{"compound": "O6 Sr2 Ti1 Zr1", "space_group": "C2/m, monoclinic", "method": "PBEsol", "remark": "without LO-TO splitting", "highest-frequency Γ mode without LO–TO splitting [cm⁻¹]": 805}
{"compound": "Cl6 Cs2 Ga1 Tl1", "space_group": "P4/mmm, tetragonal", "method": "PET-OMAD-S (machine-learned potential)", "remark": "without LO-TO splitting", "highest-frequency Γ mode without LO–TO splitting [cm⁻¹]": 248}
{"compound": "Li2 Mg1 S4 Sn1", "space_group": "P-42m, tetragonal", "method": "PBEsol", "remark": "without LO-TO splitting", "highest-frequency Γ mode without LO–TO splitting [cm⁻¹]": 397}
{"compound": "hexagonal HfB2", "system": "under uniaxial strain of +1% in the [0001] direction", "method": "CHGNet 0.3.0 (machine-learned potential)", "remark": "without LO-TO splitting", "highest-frequency Γ mode without LO–TO splitting [cm⁻¹]": 752}
{"compound": "Au1 Nb1 Rh1", "space_group": "I4mm, tetragonal", "method": "MACE-MPA-0 (machine-learned potential)", "remark": "without LO-TO splitting", "highest-frequency Γ mode without LO–TO splitting [cm⁻¹]": 175}
{"compound": "Co1 F4 Ge1", "space_group": "C2/c, monoclinic", "method": "PBEsol", "remark": "without LO-TO splitting", "highest-frequency Γ mode without LO–TO splitting [cm⁻¹]": 420}
{"compound": "As1 Ga2 P1", "space_group": "P3m1, trigonal", "method": "PBEsol", "remark": "without LO-TO splitting", "highest-frequency Γ mode without LO–TO splitting [cm⁻¹]": 365}
{"compound": "Cl6 Mg1 Mn2", "space_group": "C2/m, monoclinic", "method": "rVV10", "remark": "not the ground state; without LO-TO splitting", "highest-frequency Γ mode without LO–TO splitting [cm⁻¹]": 307}
{"compound": "Mg1 Pd4 Pt4", "space_group": "I4/mmm, tetragonal", "method": "PET-OMat-S (machine-learned potential)", "remark": "without LO-TO splitting", "highest-frequency Γ mode without LO–TO splitting [cm⁻¹]": 277}
{"compound": "Pb3 Te4 Zn1", "space_group": "P-43m, cubic", "method": "PET-OMat-S (machine-learned potential)", "remark": "without LO-TO splitting", "highest-frequency Γ mode without LO–TO splitting [cm⁻¹]": 123}
{"compound": "In1 S1 Tl1", "space_group": "C2/m, monoclinic", "method": "PET-MAD-S 1.6 (machine-learned potential)", "remark": "without LO-TO splitting", "highest-frequency Γ mode without LO–TO splitting [cm⁻¹]": 205}
{"compound": "AgTmSe2", "space_group": "R-3m", "method": "SevenNet-l3i5 (machine-learned potential)", "remark": "doubtful: it relaxed to a cell whose proportions differ from the given one's by over 8%; without LO-TO splitting", "highest-frequency Γ mode without LO–TO splitting [cm⁻¹]": 163}
{"compound": "As2 Cd1 Pb1", "space_group": "I-42d, tetragonal", "method": "PET-MAD-S 1.6 (machine-learned potential)", "remark": "without LO-TO splitting", "highest-frequency Γ mode without LO–TO splitting [cm⁻¹]": 200}
{"compound": "Nb2Rh2TlSb", "space_group": "I-42d", "method": "PET-OMAD-S (machine-learned potential)", "remark": "without LO-TO splitting", "highest-frequency Γ mode without LO–TO splitting [cm⁻¹]": 237}
{"compound": "C12H18Cd2Cl4N6Te2", "space_group": "P-1", "method": "PET-OMat-S+D3(BJ) (machine-learned potential)", "remark": "without LO-TO splitting", "highest-frequency Γ mode without LO–TO splitting [cm⁻¹]": 3346}
{"compound": "C1 Mo1 N1 Ti1", "space_group": "P4/mmm, tetragonal", "method": "PBEsol", "remark": "without LO-TO splitting", "highest-frequency Γ mode without LO–TO splitting [cm⁻¹]": 580}
{"compound": "NiAgRh3", "space_group": "Cm", "method": "MACE-MPA-0 (machine-learned potential)", "remark": "without LO-TO splitting", "highest-frequency Γ mode without LO–TO splitting [cm⁻¹]": 196}
{"compound": "Bi1 Co1 Ti3", "space_group": "P21/m, monoclinic", "method": "PBEsol", "remark": "without LO-TO splitting", "highest-frequency Γ mode without LO–TO splitting [cm⁻¹]": 329}
{"compound": "Ag1 Mg1 Pd2", "space_group": "P4/mmm, tetragonal", "method": "MACE-MPA-0 (machine-learned potential)", "remark": "without LO-TO splitting", "highest-frequency Γ mode without LO–TO splitting [cm⁻¹]": 224}
{"compound": "ReMo3O12", "space_group": "Im-3m", "method": "PET-OMat-S (machine-learned potential)", "remark": "without LO-TO splitting", "highest-frequency Γ mode without LO–TO splitting [cm⁻¹]": 899}
{"compound": "Br1 H3 Pb1", "space_group": "Cmc21, orthorhombic", "method": "PBEsol+D3(BJ)", "remark": "without LO-TO splitting", "highest-frequency Γ mode without LO–TO splitting [cm⁻¹]": 1776}
{"compound": "Ba2TiSnO6", "space_group": "Fm-3m", "method": "PBEsol", "remark": "without LO-TO splitting", "highest-frequency Γ mode without LO–TO splitting [cm⁻¹]": 753}
{"compound": "Ge2 Sr1 Te3", "space_group": "P-3m1, trigonal", "method": "PBEsol", "remark": "without LO-TO splitting", "highest-frequency Γ mode without LO–TO splitting [cm⁻¹]": 164}
{"compound": "Ag3 Br1 I2", "space_group": "Imm2, orthorhombic", "method": "r2SCAN", "remark": "without LO-TO splitting", "highest-frequency Γ mode without LO–TO splitting [cm⁻¹]": 127}
{"compound": "Ga1 Mn1 Sc1", "space_group": "P4/nmm, tetragonal", "method": "r2SCAN", "remark": "doubtful; without LO-TO splitting", "highest-frequency Γ mode without LO–TO splitting [cm⁻¹]": 245}
{"compound": "Cs4 Cu1 K1 O2 Te1", "space_group": "P4/mmm, tetragonal", "method": "SevenNet-l3i5 (machine-learned potential)", "remark": "without LO-TO splitting", "highest-frequency Γ mode without LO–TO splitting [cm⁻¹]": 620}
{"compound": "Cu1 In2 Ni2", "space_group": "P3m1, trigonal", "method": "HSE06", "remark": "without LO-TO splitting", "highest-frequency Γ mode without LO–TO splitting [cm⁻¹]": 240}
{"compound": "PbCdSnS3", "space_group": "Imm2", "method": "PET-OMat-S (machine-learned potential)", "remark": "without LO-TO splitting", "highest-frequency Γ mode without LO–TO splitting [cm⁻¹]": 215}
{"compound": "CaPdP", "space_group": "P63/mmc", "method": "MACE-MPA-0 (machine-learned potential)", "remark": "without LO-TO splitting", "highest-frequency Γ mode without LO–TO splitting [cm⁻¹]": 237}
{"compound": "Ir2 Nb1", "space_group": "Fd-3m, cubic", "method": "HSE06", "remark": "without LO-TO splitting", "highest-frequency Γ mode without LO–TO splitting [cm⁻¹]": 286}
{"compound": "Co4 Cu1 Pd1", "space_group": "P-6, hexagonal", "method": "PBEsol", "remark": "without LO-TO splitting", "highest-frequency Γ mode without LO–TO splitting [cm⁻¹]": 284}
{"compound": "Cd1 Cu2 Te4 Zr1", "space_group": "Aem2, orthorhombic", "method": "HSE06", "remark": "without LO-TO splitting", "highest-frequency Γ mode without LO–TO splitting [cm⁻¹]": 233}